[transition-state theory on rev-vdW-DF2//r²SCAN+rVV10 (no better than guessing on published processes)] bare Cu(111) versus amorphous SiO2 with 4.1 OH per nm², initial uptake of dichlorobis(cyclopentadienyl)hafnium with no inhibitor, precursor at 10 Pa (remark: this method missed its lab check on sticking probabilities; first steps on ideal surfaces, not a film's selectivity; one patch of a glass that a learned potential made; the limits are for a further step that takes 1 s or no time; the reference surface relaxed to a lower form; the slab has a lower form; this approach missed its lab check on selectivity; uptake on Cu(111) may be too high; uptake on SiO2 may be too low): lower limit of log10 of the uptake rate on Cu(111) over that on SiO2 (150 °C) = -6.3, lower limit of log10 of the uptake rate on Cu(111) over that on SiO2 (250 °C) = -6.2, lower limit of log10 of the uptake rate on Cu(111) over that on SiO2 (350 °C) = -4.9, upper limit of log10 of the uptake rate on Cu(111) over that on SiO2 (150 °C) = 0.6, upper limit of log10 of the uptake rate on Cu(111) over that on SiO2 (250 °C) = 0.8, upper limit of log10 of the uptake rate on Cu(111) over that on SiO2 (350 °C) = 1.0